Calculated properties

Ga2Al3Sb3Te3 in P1
functional: r2SCAN+rVV10 with the gap of HSE06, with independent particles
largest principal static electronic refractive index n(0): 3.22
E0 (Wemple-DiDomenico model): 3.7 eV

rhombohedral Mg2Li2S3 in R-3m, gap: G0W0
functional: r2SCAN with the gap of G₀W₀@r2SCAN, with independent particles
largest principal static electronic refractive index n(0): 2.07
E0 (Wemple-DiDomenico model): 9.0 eV